Relaxed structures from a DFT study of the aqueous oxidation of the Si-Si bond of Si(SiH3)(OH)2-SiH3 (a cluster model of silicon) by H2O2; 6 further explicit waters, multistep oxidation

They can include metastable forms and fragments. Learned potentials proposed many of the starting structures.

The reactants' complex (22 H, 10 O and 3 Si atoms, singlet), relaxed in B3LYP-D4 in a continuum of water:
35
pbc="F F F"
O 0.158 0.201 1.64
Si -1.364 0.299 0.988
O -1.303 0.329 -0.675
Si -2.248 2.329 1.788
Si -2.62 -1.608 1.563
O 0.283 -1.293 -2.102
O 1.526 -0.614 -2.349
O -1.181 2.706 -1.811
O 3.056 -0.827 -0.2
O 1.446 2.142 -2.094
O 2.267 1.738 0.58
O 1.381 -2.179 1.566
O 0.447 -3.576 -0.531
H 0.605 -0.689 1.66
H -1.308 1.225 -1.13
H -1.289 3.444 1.564
H -2.513 2.225 3.248
H -3.526 2.658 1.103
H -4.052 -1.389 1.222
H -2.526 -1.879 3.023
H -2.147 -2.811 0.829
H -0.262 -0.64 -1.577
H 2.079 -0.79 -1.523
H -1.638 2.752 -2.664
H -0.218 2.632 -2.03
H 2.921 0.101 0.109
H 2.596 -1.367 0.481
H 2.05 2.555 -2.729
H 1.452 1.176 -2.301
H 1.977 1.994 -0.322
H 1.48 1.317 0.988
H 0.99 -2.792 0.887
H 1.557 -2.708 2.358
H 0.395 -2.796 -1.132
H -0.472 -3.868 -0.425

The products' complex (22 H, 10 O and 3 Si atoms, singlet), relaxed in B3LYP-D4 in a continuum of water:
35
pbc="F F F"
O 0.068 -1.091 0.948
Si 1.571 -0.433 0.807
O 1.546 1.008 0.023
Si 2.922 -2.029 -0.245
Si 2.065 -0.341 3.913
O -3.171 0.134 -0.758
O 2.163 -0.069 2.292
O -0.596 2.74 0.733
O -1.429 -2.013 -1.243
O 0.663 1.217 -2.439
O 0.113 -1.31 -3.373
O -1.805 2.296 -1.751
O -1.919 0.573 1.641
H -0.227 1.612 -2.295
H 1.241 1.043 -0.939
H 4.324 -1.541 -0.314
H 2.906 -3.307 0.515
H 2.45 -2.298 -1.628
H 2.584 -1.693 4.233
H 2.885 0.684 4.599
H 0.655 -0.239 4.362
H -2.897 0.263 0.182
H -4.138 0.069 -0.749
H 0.241 2.255 0.571
H -1.034 2.742 -0.148
H -2.132 -1.329 -1.171
H -0.842 -1.807 -0.483
H 0.489 0.318 -2.814
H -2.324 2.9 -2.302
H -0.452 -1.616 -2.615
H 0.913 -1.855 -3.322
H -0.676 -0.517 1.284
H -2.412 1.558 -1.497
H -1.488 1.448 1.438
H -2.257 0.63 2.548

An intermediate (22 H, 10 O and 3 Si atoms, singlet), relaxed in B3LYP-D4 in a continuum of water:
35
pbc="F F F"
O 0.956 1.283 -0.946
Si 1.803 0.213 0.111
O 0.423 -0.882 0.162
Si 1.859 0.28 2.494
Si 3.251 -1.254 -1.04
O 3.105 1.5 0.373
O 3.517 2.23 -0.837
O -2.79 0.048 -1.804
O -0.641 -1.597 -2.374
O -3.894 -1.129 0.393
O -2.001 1.89 1.771
O -1.488 1.952 -0.754
O -1.606 -0.776 1.834
H -0.494 1.685 -0.828
H 0.062 -1.139 -0.713
H 1.033 1.41 3.013
H 1.298 -0.957 3.112
H 3.216 0.454 3.085
H 3.746 -2.323 -0.122
H 2.598 -1.963 -2.182
H 4.473 -0.596 -1.597
H -1.897 0.916 1.936
H -0.813 -0.853 1.22
H -3.245 -0.412 -1.051
H -2.079 -0.574 -2.085
H -0.062 -1.321 -3.102
H -1.391 -1.284 2.63
H -4.101 -2.068 0.279
H -3.091 -1.105 0.971
H 4.215 1.66 -1.208
H 1.524 2.011 -1.253
H -1.721 1.969 0.243
H -2.042 1.183 -1.189
H -2.926 2.093 1.977
H -0.798 -2.543 -2.522

An intermediate (22 H, 10 O and 3 Si atoms, singlet), relaxed in B3LYP-D4 in a continuum of water:
35
pbc="F F F"
O -1.196 0.88 0.362
Si 0.105 0.931 -1.253
O 1.043 -0.187 -0.385
Si -1.645 -0.005 -2.528
Si 0.257 3.224 -0.735
O 1.224 1.181 -2.603
O 1.34 -0.008 -3.447
O 2.05 0.23 2.158
O -0.01 -2.661 0.22
O 3.278 -1.019 -1.773
O -2.34 -1.493 0.875
O -0.403 1.256 2.867
O -2.01 -0.902 3.57
H -0.852 1.1 1.282
H 1.882 -0.446 -0.835
H -1.549 -1.49 -2.585
H -2.987 0.316 -1.967
H -1.621 0.506 -3.926
H 0.408 3.431 0.731
H 1.388 3.916 -1.411
H -0.999 3.906 -1.154
H -3.11 -1.846 0.405
H -2.85 -0.672 3.996
H 1.701 0.051 1.253
H 2.252 -0.644 2.525
H 0.413 -1.79 0.025
H -2.25 -1.163 2.651
H 3.5 -1.962 -1.713
H 4.122 -0.548 -1.694
H 2.111 -0.466 -3.034
H -1.699 0.03 0.49
H 0.506 0.883 2.777
H -0.949 0.519 3.231
H -1.564 -2.061 0.624
H 0.456 -2.998 1.001
